## CsZnInP₂(010) surface in C2/m, 4.2 Å film
HISS results
VBM depth below vacuum: 4.48 eV

## LiBiF₄(101) surface in I4₁/a, 4.8 Å film
HSE03 results
VBM depth below vacuum: 8.03 eV

## In₃Al₂Sb₅(11-20) surface in R3m, 6.8 Å film
HSE06 results
VBM depth below vacuum: 5.10 eV

## In₂Te₃ in C2/m, two-dimensional crystal, 1 layer
rVV10 results
VBM depth below vacuum: 4.99 eV

## Be₂HgZnS₄(010) surface in Cm, 5.5 Å film
r2SCAN results
VBM depth below vacuum: 6.24 eV

## PtSSe in Pm, two-dimensional crystal, 2 layers
r²SCAN+D3(BJ) results
VBM depth below vacuum: 5.57 eV

## ZnHfN₂(11-20) surface in P3m1, 4.8 Å film
vdW-DF2 results
VBM depth below vacuum: 4.22 eV

## MgHgS₂, (010)-oriented slab, about 9 Å thick (on the ordered crystal's own axes), with Cd for the outermost Hg
r2SCAN results
VBM depth below vacuum: 6.11 eV

## BaMgS₂, (001)-oriented slab, about 9 Å thick (on the ordered crystal's own axes), with Ca for the outermost Ba
LDA results
VBM depth below vacuum: 5.28 eV

## Pb₂O₃, (001)-oriented slab, about 9 Å thick, with Ge for the outermost Pb
r2SCAN results
VBM depth below vacuum: 5.68 eV

## Cd3HgS3Se in Cm, (010) surface, 4.2 Å film
PBEsol results
VBM depth below vacuum: 5.94 eV

## Pb₄Cd₂Se₅Te(10-10) surface in P-3m1, 3.7 Å film
optB88-vdW results
VBM depth below vacuum: 5.08 eV

## Sb₂STe₂ in R-3m, two-dimensional crystal, 1 layer
r²SCAN+rVV10 results
VBM depth below vacuum: 5.13 eV

## CsRb₂MgBr₅(100) surface in Immm, 7.9 Å film
LDA results
VBM depth below vacuum: 5.02 eV

## KNaPdS2 in Cmc21, (010) surface, 16.5 Å film
HISS results
VBM depth below vacuum: 4.60 eV

## NbVO₅(010) surface in P2₁/m, 7.4 Å film
PBEsol+U results
VBM depth below vacuum: 6.73 eV

## SrHN(100) surface in I4mm, 9.4 Å film
PBEsol results
VBM depth below vacuum: 1.96 eV

## Na₅InS₄(001) surface in P2₁/m, 15.6 Å film
r²SCAN+D3(BJ) results
VBM depth below vacuum: 4.25 eV

## AgNCO in P2₁/m, two-dimensional crystal, 3 layers
vdW-DF-C09 results
VBM depth below vacuum: 7.32 eV

## layered perovskite Sr₂RuO₄(100) surface, 9.6 Å film
HISS+SOC results
VBM depth below vacuum: 3.98 eV

## MnTa₂F₁₂ in P-1, two-dimensional crystal, 1 layer
HSE06 results
VBM depth below vacuum: 9.00 eV

## Hg₃SeTe₂(100) surface in I-4m2, 4.5 Å film
rSCAN results
VBM depth below vacuum: 5.27 eV

## WMoS₄ in Pc, two-dimensional crystal, 2 layers
HSEsol results
VBM depth below vacuum: 5.91 eV

## Sc2MnNiO6 in P21/c, (010) surface, 10.7 Å film
PBEsol+U results
remark: not the ground state
VBM depth below vacuum: 5.96 eV

## Hf2CN4 in P-3m1, (10-11) surface, 11.3 Å film
r2SCAN results
VBM depth below vacuum: 5.74 eV

## Cd3O2Cl2 in P21/c, (001) surface, 14.9 Å film
HSE06 results
VBM depth below vacuum: 6.99 eV

## BSe, two-dimensional crystal
vdW-DF3-opt2 results
VBM depth below vacuum: 5.87 eV

## Ca₂MgSe₃(100) surface in Immm, 4.0 Å film
HISS results
VBM depth below vacuum: 5.70 eV

## Li₂MgTiO₄(100) surface in I-4m2, 10.1 Å film
HSEsol results
VBM depth below vacuum: 6.68 eV

## HgZnSSe(110) surface in P222₁, 12.2 Å film
WC results
VBM depth below vacuum: 5.60 eV

## LiMgH₃(11-20) surface in R-3, 7.4 Å film
PBEsol results
VBM depth below vacuum: 5.32 eV

## MgZn₄S₄Se(100) surface in Imm2, 7.7 Å film
HSE06 results
VBM depth below vacuum: 6.58 eV